Ge2Ru6Si [P-6] was studied in DFT-PBEsol (remark: doubtful), where its basal-plane resistivity due to electron-phonon scattering at 300 K equals 291.6 μΩ-cm, its phonon contribution to the c-axis resistivity at 300 K equals 117.0 μΩ-cm, its electron-phonon interaction constant lambda equals 0.858 and its electron mean free path (EMFP) at 300 K equals 1.312 nm.

Within DFT-r2SCAN, Al3IrY3Zn2 [P-62m] is found to have a basal-plane resistivity due to electron-phonon scattering at 300 K of 65.24 μΩ-cm, a phonon contribution to the c-axis resistivity at 300 K of 43.93 μΩ-cm, an electron-phonon interaction constant lambda of 0.681 and an electron mean free path (EMFP) at 300 K of 2.936 nm.

Al2LaSi2Y [P-3m1] was studied in DFT-r2SCAN, where its basal-plane resistivity due to electron-phonon scattering at 300 K equals 21.71 μΩ-cm, its phonon contribution to the c-axis resistivity at 300 K equals 37.07 μΩ-cm, its electron-phonon interaction constant lambda equals 0.177 and its electron mean free path (EMFP) at 300 K equals 14.09 nm.

Within DFT-r2SCAN, Y3PdZn3Si2 [P-62m] is found to have a basal-plane resistivity due to electron-phonon scattering at 300 K of 75.74 μΩ-cm, a phonon contribution to the c-axis resistivity at 300 K of 53.20 μΩ-cm, an electron-phonon interaction constant lambda of 0.429 and an electron mean free path (EMFP) at 300 K of 4.279 nm.

BBaIr2P [I4mm] was studied in DFT-r2SCAN, where its basal-plane resistivity due to electron-phonon scattering at 300 K equals 35.53 μΩ-cm, its phonon contribution to the c-axis resistivity at 300 K equals 30.57 μΩ-cm, its electron-phonon interaction constant lambda equals 0.235 and its electron mean free path (EMFP) at 300 K equals 10.25 nm.

Ir3MoRu3Ti [P4mm] was studied in DFT-r2SCAN, where its basal-plane resistivity due to electron-phonon scattering at 300 K equals 16.71 μΩ-cm, its phonon contribution to the c-axis resistivity at 300 K equals 26.02 μΩ-cm, its electron-phonon interaction constant lambda equals 0.569 and its electron mean free path (EMFP) at 300 K equals 5.368 nm.

Within DFT-PBEsol, Hf2O [P-3m1] (at the lattice parameters of Ti2O) is found to have a basal-plane resistivity due to electron-phonon scattering at 300 K of 19.39 μΩ-cm, a phonon contribution to the c-axis resistivity at 300 K of 7.419 μΩ-cm, an electron-phonon interaction constant lambda of 0.255 and an electron mean free path (EMFP) at 300 K of 12.44 nm.

AsCu2LaP [I4mm] was studied in DFT-r2SCAN, where its basal-plane resistivity due to electron-phonon scattering at 300 K equals 43.77 μΩ-cm, its phonon contribution to the c-axis resistivity at 300 K equals 23.71 μΩ-cm, its electron-phonon interaction constant lambda equals 0.495 and its electron mean free path (EMFP) at 300 K equals 5.512 nm.

In2OY4 [I4/mmm] was studied in DFT-PBEsol (remark: doubtful), where its basal-plane resistivity due to electron-phonon scattering at 300 K equals 113.2 μΩ-cm, its phonon contribution to the c-axis resistivity at 300 K equals 89.82 μΩ-cm, its electron-phonon interaction constant lambda equals 0.288 and its electron mean free path (EMFP) at 300 K equals 5.939 nm.

CPTi2 [P63/mmc] was studied in DFT-r2SCAN, where its basal-plane resistivity due to electron-phonon scattering at 300 K equals 27.46 μΩ-cm, its phonon contribution to the c-axis resistivity at 300 K equals 44.24 μΩ-cm, its electron-phonon interaction constant lambda equals 0.538 and its electron mean free path (EMFP) at 300 K equals 3.752 nm.

Within DFT-r2SCAN, OY3 [R-3c] is found to have a basal-plane resistivity due to electron-phonon scattering at 300 K of 154.8 μΩ-cm, a phonon contribution to the c-axis resistivity at 300 K of 38.79 μΩ-cm, an electron-phonon interaction constant lambda of 0.442 and an electron mean free path (EMFP) at 300 K of 2.567 nm.

LaAuZn2Sn [I4mm] (on the lattice of SrAuZn2Sn) was studied in DFT-PBEsol, where its basal-plane resistivity due to electron-phonon scattering at 300 K equals 30.62 μΩ-cm, its phonon contribution to the c-axis resistivity at 300 K equals 35.80 μΩ-cm, its electron-phonon interaction constant lambda equals 0.610 and its electron mean free path (EMFP) at 300 K equals 5.440 nm.